DFT results

formula  case  theory  remark  E_ads (negative for stable adsorption) [eV]
HfF4 adsorbed on amorphous SiO2 with 2.1 OSiMe3 and 2.1 OH per nm²  undissociated, 0.69 molecules/nm²  rev-vdW-DF2//r2SCAN+rVV10  not checked against measurements; distant slab atoms move, so it may depend on the cell's size; one small patch, and a learned potential made the glass; the surface is metastable, as it has a lower form  -1.08